At the r²SCAN level, the Sc2Hf3Si3C (11-22) surface in P6_3/mcm, No. 193 shows a surface energy σ of 1.80 J m-2.